formula & theory & remark & substitutional formation energy referenced to a free Mn atom and solid Ta [eV] \\
\hline
single Mn dopant replacing a host atom 4.6 Å under the Ta(110) surface & rev-vdW-DF2 & this method missed its lab check on pure metals; a lower magnetic state may have been missed & -3.98 \\